* Ru4C (Cmmm): r2SCAN formation energy per atom 0.24 eV per atom
* CuCdSi3As5 (C2): r²SCAN+rVV10 formation energy per atom -0.08 eV per atom
* Co2NiCu3As3 (Amm2): r²SCAN+rVV10 formation energy per atom -0.01 eV per atom
* Zn2BeO3 (P21): r2SCAN formation energy per atom -2.04 eV per atom
* magnesium metasilicate (C2/c): r2SCAN formation energy per atom -2.93 eV per atom [measured: MgSiO3 (enstatite, Pbca): formation enthalpy = -1545 kJ/mol (298 K)]
* K2CoO3 (Cmce): HSE06 formation energy per atom -1.34 eV per atom
* Zn7Fe22O40 (Cm): r²SCAN+U formation energy per atom -1.66 eV per atom
* W3Re5C8 (P-6m2): r2SCAN formation energy per atom 0.04 eV per atom
* Cu2Zr2O5 (P-1): r2SCAN formation energy per atom -2.60 eV per atom
* CaTiRhAgBi3 (P4/nmm): r2SCAN formation energy per atom -0.39 eV per atom
* K2SrTc2O5F2 (P4/nmm): r2SCAN formation energy per atom -2.31 eV per atom
* Pd3SnO5 (P2/m): r²SCAN+rVV10 formation energy per atom -0.95 eV per atom